Simulation summary

CaZnNI (Pnma, #62) by r²SCAN -> magnetic moment per atom 0.00 μB/atom
HfOCl2 (Immm) by r²SCAN+rVV10 -> magnetic moment per atom 0.00 μB/atom
InF3 (R-3c) by r²SCAN+rVV10 -> magnetic moment per atom 0.00 μB/atom
LaIn3O6 (R-3, #148) by HSE -> magnetic moment per atom 0.00 μB/atom
Ag3Ga (Pmmn) by r²SCAN -> magnetic moment per atom 0.00 μB/atom
Be10P2Se7 (P4_2/nmc, #137) by r²SCAN+rVV10 -> magnetic moment per atom 0.00 μB/atom
La3CuGe2 (Pnma, #62) by r²SCAN -> magnetic moment per atom 0.31 μB/atom
Hf5Si3C (P6_3/mcm, #193) by r²SCAN+rVV10 -> magnetic moment per atom 0.00 μB/atom
chalcopyrite InAlAs2 by r²SCAN+rVV10 -> magnetic moment per atom 0.00 μB/atom
cubic Rb2SnI6 by r²SCAN+rVV10 -> magnetic moment per atom 0.00 μB/atom
PdBi2 (I4/mcm, #140) by r²SCAN+rVV10 -> magnetic moment per atom 0.00 μB/atom
WO(P2O7) (C2/m, #12) by r²SCAN+rVV10 -> magnetic moment per atom 0.00 μB/atom
NbSbO4 (C2/c, #15) by HSE -> magnetic moment per atom 0.00 μB/atom
NbOF2 (C2) by r²SCAN -> magnetic moment per atom 0.00 μB/atom
K2C2O4·H2O (C2/c, #15) by r²SCAN+rVV10 -> magnetic moment per atom 0.00 μB/atom
KBa3SrBi3 (P6_322, #182) by r²SCAN+rVV10 -> magnetic moment per atom 0.00 μB/atom